rutile GeO2 in P42/mnm, Os on Ge's site, charge +1, spin 3/2, about D2h symmetry, nucleus: Ge with 6 O at 1.85 to 1.90 Å, 3.47 Å from the atom with the most spin, mean of 4 alike | HSE06 hybrid DFT (remark: the ground state is unsure) | ⁷³Ge NQCC (eQV_zz/h) 15.6 MHz | quadrupolar asymmetry parameter ηQ 0.38 | spin density integrated over the atom's Voronoi cell 0.003 electrons | Ns↑ − Ns↓ in the atom's PAW sphere 0.001 electrons | local p-channel spin population (PAW-sphere projection) 0.001 electrons | d-orbital spin population in the atom's PAW sphere 0.001 electrons
α-Al2O3 in R-3c, Ge replacing Al complexed with a vacant Al site, charge -1, spin 1/2, about C1 symmetry, nucleus: Ge with 6 O at 1.84 to 1.95 Å, part of the defect, 7.94 Å from the atom with the most spin | PBEsol on HSE06 geometries | ⁷³Ge NQCC (eQV_zz/h) -6.98 MHz | spin density integrated over the atom's Voronoi cell 0.000 electrons